DFT results

| Compound | Symmetry | Functional | Effective electron mass in the b direction [m_e] | Electron effective mass along [100] [m_e] |
|---|---|---|---|---|
| lanthanum copper oxide (La<sub>4</sub>CuO<sub>7</sub>) | C2/m | r²SCAN | 0.53 | 5.7 |